Computed values

r2SCAN+U predicts that a configurationally random alloy of Gd2MoTiO7 (I41/a) has a ⟨dNN(Mo–O)⟩ of 2.04 Å and a ⟨dNN(Ti–O)⟩ of 1.97 Å.

r2SCAN+U gives a configurationally random alloy of LaNi0.25Fe0.75O3 (R-3c) (remark: One of its two starts of the spins gave no result, and may have been far lower, so its energies are only upper limits) a ⟨dNN(Ni–O)⟩ of 2.02 Å and a ⟨dNN(Fe–O)⟩ of 2.00 Å.

r2SCAN gives a configurationally random alloy of B0.923Ga0.077N (F-43m) a ⟨dNN(B–N)⟩ of 1.58 Å and a ⟨dNN(Ga–N)⟩ of 1.81 Å.

r2SCAN predicts that a configurationally random alloy of YGe0.75Co0.25 (Cmcm) has an average Ge–Ge nearest-neighbor distance of 2.63 Å, a ⟨dNN(Ge–Co)⟩ of 2.53 Å and an average Co–Co nearest-neighbor distance of 2.26 Å.